With r2SCAN, we obtain for AsCaNa (space group F4̄3m) a highest zone-centre vibration of the computed cell of 245.8 cm⁻¹.
With PBEsol, we obtain for Al₄Ru₅W (space group P4/mmm) a lowest optical phonon at the zone centre (negative if imaginary) of 73.73 cm⁻¹.